{"formula": "indium- and tungsten-doped TiO2 anatase (2 In and 1 W in place of titanium in 8 formula units)", "case": "most stable of the configurations tested, unstressed, P1 space group, axes in the ideal anatase setting with a ≤ b", "xc": "PBEsol on r2SCAN+rVV10 geometries", "remark": "not checked against measurements", "⟨Z*aa⟩ of W [e]": 6.48, "bb component of the Born effective charge tensor averaged over W sites [e]": 6.46, "average dynamical effective charge of tungsten in the c direction [e]": 7.19, "⟨Z*aa⟩ of O [e]": -2.82, "bb component of the Born effective charge tensor averaged over O sites [e]": -2.77, "average dynamical effective charge of oxygen in the c direction [e]": -2.52}